{"formula": "otherwise H-covered Si(001)-2×1", "case": "reaction PH2* + H* → PH* + H2(g) (elimination from an adsorbed fragment; the group's H leaves with the other site's H, and its P atom bonds to that site) at neighbouring atoms of two dimers in one row (Si-PH2 and Si-H), 2.36 nm² cell", "xc": "HSE06-D3(BJ)//r2SCAN+rVV10", "remark": "not checked against measurements", "E_rxn to fully separated products [eV]": 1.68, "ΔE_rxn (adsorbed products, before desorption) [eV]": 1.60, "E_des of the gaseous product [eV]": 0.08}
{"formula": "reaction BC* → B* + C* on Al/Ni-terminated NiAl(110)", "xc": "rev-vdW-DF2", "remark": "not checked against measurements", "ΔE of reaction with adsorbates at infinite separation [eV]": 0.02}